First-principles data

beta-manganese monoboride (ε_[010] = -0.75%, uniaxial) was studied in PBEsol, where its longest distance from B to its first shell of neighbours equals 1.791 Å and its mean transverse strain equals 0.209 %.